First-principles data

A neutral oxygen-site vacancy (V(O)) in orthorhombic CaPbTi2O6 (Amm2, #38) was studied in DFT (r2SCAN), where its change of the net moment by a vacancy equals 0.00 μB.

Within DFT (r2SCAN), cubic Zr2Co (Fd-3m, #227) (remark: the magnetic order is undecided) is found to have a net magnetic moment of 0.00 μB per atom.

cubic Cd3BeSe4 (P-43m, #215) was studied in r²SCAN+rVV10, where its density equals 5.47 g/cm³, its energy above competing phases equals 37 meV/atom and its cohesive energy equals 3.07 eV/atom.

Within r²SCAN+rVV10, Ag16Zn8CoSn7Te8S24 (Cm) is found to have a density of 5.31 g/cm³, an energy above competing phases of 95 meV/atom, a cohesive energy of 3.30 eV/atom and a states at Fermi level of 0.17 per eV per atom.

monoclinic Ag2Zn3F8 (C2/m, #12) was studied in DFT (r2SCAN), where its formation energy equals -2.10 eV per atom.

Within DFT (r2SCAN), orthorhombic SrMgSn (Pnma, #62) is found to have a mean energy of a set of vacancies of 1.62 eV.

orthorhombic Tl2MgTe2 (Ibam, #72) was studied in DFT (r2SCAN), where its density equals 6.43 g/cm³, its energy above competing phases equals 38 meV/atom and its cohesive energy equals 2.69 eV/atom.

monoclinic CuV5O12 (C2, #5) was studied in r²SCAN+U, where its capacity on filling it with Li equals 52 mAh/g.

Within DFT (r2SCAN), the (10-11) surface of rhombohedral Mg3Pd3Zn2 (R3m, #160) is found to have a surface energy of 1.08 J/m².

Within DFT (r2SCAN), A15 Ta3Au is found to have a bulk modulus of 214 GPa.

Within DFT (r2SCAN), triclinic AuSeO3 (P-1, #2) is found to have a bulk modulus of 21 GPa.

The (331) surface of cubic ZrNi4Pd (F-43m, #216) was studied in DFT (r2SCAN), where its surface energy equals 2.44 J/m².

Within r²SCAN, against HSE06's band edges, chlorine at an interstitial site (Cl(i)) in tetragonal ordered AlAs0.5P0.5 (P-4m2, #115) is found to have a defect's donor level, below the conduction-band bottom of 0.79 eV, a defect's acceptor level, above the valence-band top of 1.13 eV and a defect's deepest level, from the nearer band edge of 0.79 eV.

The (001) surface of monoclinic PtTeSe (P21/m, #11) was studied in r²SCAN+D4, where its work function equals 4.58 eV.

tetragonal Ca3YPt4 (I4/mmm, #139) was studied in DFT (r2SCAN), where its formation energy equals -1.04 eV per atom.

Within hybrid DFT (HSE06), rhombohedral CaAl2Sb2O7 (R32, #155) is found to have a net magnetic moment of 0.00 μB per atom.

Within DFT (r2SCAN), monoclinic Ti3BiTe (P21/m, #11) is found to have a density of 7.34 g/cm³, an energy above competing phases of 35 meV/atom, a cohesive energy of 4.18 eV/atom and a states at Fermi level of 0.58 per eV per atom.

Within DFT-PBEsol, the (301) surface of tetragonal Tb2MgGe2 (P4/mbm, #127) is found to have a work function of 3.66 eV.

monoclinic LaCu11Al (C2/m, #12) was studied in DFT (r2SCAN), where its mean energy of a set of vacancies equals 1.11 eV.

cubic ScRh7 (Fm-3m, #225) was studied in DFT (r2SCAN), where its root-mean-square Fermi velocity equals 5.60 10⁵ m/s, its plasma frequency along a equals 6.86 eV, its plasma frequency along b equals 6.86 eV and its plasma frequency along c equals 6.86 eV.

Within HSE06 with spin-orbit coupling, rhombohedral Ba2PbSb2O8 (R-3m, #166) is found to have a calculated band gap of 4.17 eV.

orthorhombic Sc2Rh5Si (Cmmm, #65) was studied in DFT (r2SCAN), where its bulk modulus equals 199 GPa.

Within DFT (r2SCAN), orthorhombic La2ZnO4 (Pnma, #62) is found to have a net magnetic moment of 0.00 μB per atom.

Within hybrid DFT (HSE06), monoclinic Ba3Ag2S4 (C2/m, #12) is found to have a calculated band gap of 2.64 eV.